DFT results

1. gas-phase reaction SiH3(NEt2) + NH3 → SiH2(NH2)(NEt2) + H2: transition-state theory on ωB97M-V//PBE0-D3(BJ) (remark: not checked against measurements; the barrier from the reactants' complex may be much higher) log10 of the rate per molecule in s⁻¹ under 100 Pa of the co-reactant (200 °C) -14.4, log10 of the rate per molecule in s⁻¹ under 100 Pa of the co-reactant (300 °C) -11.6, log10 of the rate per molecule in s⁻¹ under 100 Pa of the co-reactant (400 °C) -9.5
2. w-GaN with 12.5% Hf and 4.17% compensating vacancies on the cation sublattice, fully relaxed Ga$_{40}$Hf$_{6}$N$_{48}$ supercell, one special quasi-random structure: HSE06 on r²SCAN+rVV10 geometries (remark: this method missed its lab check) theoretical band gap (counting any defect levels) 2.82 eV
3. the gas-phase dissociative electron attachment e⁻ + Ru(EtCp)Et(CO)2 → RuEt(CO)2 + EtCp⁻: r²SCAN-D4//ωB97X-D3(BJ) (remark: not checked against measurements) thermochemical threshold energy at 0 K 2.02 eV
4. Ge(100)-(2×1), with one H on each dimer atom versus amorphous SiO2 with 4.1 OH per nm², initial uptake of Ge2H6 with no inhibitor, precursor at 10 Pa: transition-state theory on ωB97M-V//r²SCAN+rVV10 (no better than guessing on published processes) (remark: r2SCAN+rVV10 missed its lab check on sticking probabilities; first steps on ideal surfaces, not a film's selectivity; one patch of a glass that a learned potential made; the slab has a lower form; this approach missed its lab check on selectivity; uptake on H-terminated Ge may be too low) log10 of the uptake rate on H-terminated Ge over that on SiO2 (400 °C) -3.0, log10 of the uptake rate on H-terminated Ge over that on SiO2 (500 °C) -2.5, log10 of the uptake rate on H-terminated Ge over that on SiO2 (600 °C) -2.2